First-principles data

MgZnO2 [R3m], (11-20) surface, 6.5 Å film / DFT (PBE) / ionization energy 5.5 eV